rhombohedral lithium tantalate in No. 161 (LiNbO3 structure, sheared on the (01-12) plane in the [0-111] direction, all other stresses zero) was studied in RPBE (remark: not checked against measurements), where its γ_eng at τ_peak equals 12.9 %.